DFT results

•Ga≡N3 defect near the Al2SiO5/GaN(0001) interface, 0.9 Å into the GaN from interface 1, the Ga face, (0001), of GaN against Al2SiO5, total charge 0, reaction: among the atoms of Ga• + H2, a step that breaks H-H and forms Ga-H
functional: r2SCAN meta-GGA
remark: one path at one site in one model; not checked against measurements
energy of the reaction-path starting point relative to the neutral dangling bond and H2 at infinite separation: 1.03 eV